Calculated properties

1. CaBa3Si2 (No. 72), B_Si defect, in the growth that favours it most: r2SCAN with HSE06 band edges (remark: further charges may be stable) E_form (EF at midgap) 2.20 eV
2. CoScGe(100) surface (No. 62), Sc termination above Co: r2SCAN meta-GGA perpendicular relaxation of the outermost scandium atoms away from the slab's central plane -0.24 Å
3. MoVO2 (No. 7), neutral Vac_O defect, site 2a at 0.16 0.24 0.38, O-rich: r2SCAN+U formation enthalpy 5.38 eV
4. NaLi3SiO4 (I41/a), Li on Si's site, in the growth that favours it most: r2SCAN with HSE06 band edges formation energy at the VBM for charge state +2 1.06 eV, formation energy at the VBM for charge state +1 1.91 eV, formation energy at the VBM for charge state 0 3.49 eV, formation energy at the VBM for charge state -1 5.78 eV, formation energy at the VBM for charge state -2 8.20 eV, formation energy at the VBM for charge state -3 12.71 eV